First-principles data

| crystal | symmetry | theory | result |
|---|---|---|---|
| C$_{35}$H$_{30}$BrFN$_{4}$O$_{4}$ | P1 | r2SCAN + SOC | hole-band spin splitting 0.00 meV; spin-orbit-induced spin splitting in the conduction band 0.00 meV |
| C$_{6}$H$_{5}$BrN$_{2}$O | P2$_{1}$/c | r2SCAN + SOC | hole-band spin splitting 0.00 meV; linear spin-splitting coefficient for holes 0.00 eV Å; spin-orbit-induced spin splitting in the conduction band 0.00 meV; conduction band spin splitting parameter α$_{c}$ 0.00 eV Å |
| Li$_{3}$Ra$_{2}$TaN$_{4}$ | C2/c | r2SCAN + SOC | hole-band spin splitting 0.00 meV; linear spin-splitting coefficient for holes 0.00 eV Å; spin-orbit-induced spin splitting in the conduction band 0.00 meV; conduction band spin splitting parameter α$_{c}$ 0.00 eV Å |
| La$_{2}$BiRhO$_{6}$ | P2$_{1}$/c | r2SCAN + SOC | hole-band spin splitting 0.00 meV; linear spin-splitting coefficient for holes 0.00 eV Å; spin-orbit-induced spin splitting in the conduction band 0.00 meV; conduction band spin splitting parameter α$_{c}$ 0.00 eV Å |
| Rb$_{2}$NaAl$_{3}$F$_{12}$ | R-3m | r2SCAN + SOC | hole-band spin splitting 0.00 meV; linear spin-splitting coefficient for holes 0.00 eV Å; spin-orbit-induced spin splitting in the conduction band 0.00 meV; conduction band spin splitting parameter α$_{c}$ 0.00 eV Å |
| H$_{3}$PO$_{4}$ | P2$_{1}$/c | r2SCAN + SOC | hole-band spin splitting 0.00 meV; linear spin-splitting coefficient for holes 0.00 eV Å; spin-orbit-induced spin splitting in the conduction band 0.00 meV; conduction band spin splitting parameter α$_{c}$ 0.00 eV Å |
| Na$_{5}$GaGe$_{2}$ | P2$_{1}$/m | r2SCAN + SOC | hole-band spin splitting 0.00 meV; linear spin-splitting coefficient for holes 0.00 eV Å; spin-orbit-induced spin splitting in the conduction band 0.00 meV; conduction band spin splitting parameter α$_{c}$ 0.00 eV Å |
| Na$_{3}$Co(NO$_{2}$)$_{6}$ | R-3 | r2SCAN + SOC | hole-band spin splitting 0.00 meV; linear spin-splitting coefficient for holes 0.00 eV Å; spin-orbit-induced spin splitting in the conduction band 0.00 meV; conduction band spin splitting parameter α$_{c}$ 0.00 eV Å |
| C26H34N4O6S2 | P-1 | r2SCAN + SOC | hole-band spin splitting 0.00 meV; linear spin-splitting coefficient for holes 0.00 eV Å; spin-orbit-induced spin splitting in the conduction band 0.00 meV; conduction band spin splitting parameter α$_{c}$ 0.00 eV Å |
| La3AgSiSe7 | P63 | r2SCAN + SOC | hole-band spin splitting 140 meV; linear spin-splitting coefficient for holes 0.63 eV Å; spin-orbit-induced spin splitting in the conduction band 0.00 meV |
| CaCu2(P2O7)2 | P-1 | r2SCAN + SOC | hole-band spin splitting 0.00 meV; linear spin-splitting coefficient for holes 0.00 eV Å; spin-orbit-induced spin splitting in the conduction band 0.00 meV; conduction band spin splitting parameter α$_{c}$ 0.00 eV Å |
| (H$_{3}$O)$_{2}$KAlF$_{6}$ | Pa-3 | r2SCAN + SOC | hole-band spin splitting 0.00 meV; linear spin-splitting coefficient for holes 0.00 eV Å; spin-orbit-induced spin splitting in the conduction band 0.00 meV; conduction band spin splitting parameter α$_{c}$ 0.00 eV Å |